| Compound | Space group | System | Method | Electron work function [eV] |
|---|---|---|---|---|
| TiWAl6 (111) surface | P4/mmm | - | r2SCAN meta-GGA | 4.3 |
| Pt5AgSi (111) surface | P4/mmm | - | DFT (PBEsol) | 5.2 |
| InHf6N3 (20-1) surface | P2_1/m | - | r2SCAN meta-GGA | 4.1 |
| NiRhGe (112) surface | Pnma | spin polarization neglected | r2SCAN meta-GGA | 4.8 |
| Sc4MgRh (110) surface | F-43m | - | r2SCAN meta-GGA | 3.5 |
| Nb3Tc (211) surface | P4/mmm | - | r2SCAN meta-GGA | 3.8 |
| Sm2Rh3Ge | R-3m | (01-12) surface | r2SCAN meta-GGA | 3.6 |
| YPd4Si2 | P42/mnm | (111) surface | r2SCAN meta-GGA | 3.9 |
| PdAu6 (10-14) surface | R-3m | - | DFT (PBEsol) | 5.1 |
| BaPd3Zn2 (30-31) surface | P6/mmm | - | r2SCAN meta-GGA | 3.4 |
| YPd5Ga2 (001) surface | I4/mmm | - | r2SCAN meta-GGA | 4.4 |
| SrPd3Zn2 (11-20) surface | P6/mmm | - | r2SCAN meta-GGA | 3.7 |
| CuNiPdO4 (110) surface | Imma | - | r2SCAN meta-GGA | 5.7 |
| ScPt5Ge (001) surface | P4/mmm | - | r2SCAN meta-GGA | 5.1 |
| TaNb6Sb (211) surface | Pm-3 | - | r2SCAN meta-GGA | 3.8 |
| Li2SrMg10 (110) surface | Fmmm | - | r2SCAN meta-GGA | 3.3 |
| Zr2Ti3Ge4 (001) surface | P2_1/c | - | r2SCAN meta-GGA | 3.6 |
| Pd5Si (023) surface | C2/m | - | r2SCAN meta-GGA | 5.0 |
| CoIr3 | I4/mmm | (112) surface | r2SCAN meta-GGA | 5.3 |
| Sc2BiTe (100) surface | Pbcm | - | r2SCAN meta-GGA | 3.4 |
| NbPd6Cd (113) surface | P4/mmm | - | r2SCAN meta-GGA | 4.6 |
| Ca2Rh3Ga5 (011) surface | Ibam | - | r2SCAN meta-GGA | 3.8 |
| HfNb2Mo (010) surface | Immm | - | r2SCAN meta-GGA | 4.6 |
| Hf4BN3 (01-18) surface | R-3m | - | r²SCAN+rVV10 | 3.0 |